Computed values

1. K<sub>2</sub>TlCl<sub>3</sub> (Immm), +1% (100) biaxial strain: DFT (r2SCAN) volume per atom 32 A^3/atom
2. 1T-NbSe<sub>2</sub> (P-3m1), under 4 GPa pressure: GFN1-xTB (tight binding) density of states within about 0.2 eV of the Fermi energy 1.129 states/eV per atom, Fermi-surface average of v<sub>F</sub> 2.342 10⁵ m/s
3. InScAl<sub>2</sub>Sb<sub>4</sub> (I-4): PET-OMat-S (machine-learned potential) (remark: without LO-TO splitting) top zone-centre optical mode 287 cm^-1
4. layered antiperovskite Na<sub>4</sub>OI<sub>2</sub>: DFT (r2SCAN) formation energy -1.5 eV/atom
5. TiHf<sub>3</sub>Mo<sub>2</sub>C<sub>3</sub> (P3m1): optPBE-vdW density of states within about 0.2 eV of the Fermi energy 0.975 states/eV per atom
6. Cr2S3Se (P3m1), at 8 GPa: PET-MAD-S 1.6+D3(BJ) (machine-learned potential) (remark: without LO-TO splitting) top zone-centre optical mode 541 cm^-1
7. K2HfTeO6 (Fm-3m), +1.2% uniaxial strain along [001]: SevenNet-l3i5 (machine-learned potential) volume per atom 13 A^3/atom
8. Ti2Ag (I4/mmm): EAM (force field) volume per atom 18 A^3/atom
9. Rb<sub>2</sub>LiIrBr<sub>6</sub> (P-3m1): DFT (r2SCAN) (remark: without LO-TO splitting) top zone-centre optical mode 272 cm^-1
10. Mg<sub>6</sub>HfO<sub>8</sub> (Fm-3m): DFT (r2SCAN) electron effective mass m* 0.38 m₀
11. Cs<sub>3</sub>NaTe (Pm-3m): hybrid DFT (HSE06) theoretical E<sub>gap</sub> 0.6 eV
12. HfTa5N6 (P-6m2), on the lattice of HfZr5N6: optB86b-vdW density of states within about 0.4 eV of the Fermi energy 0.315 states/eV per atom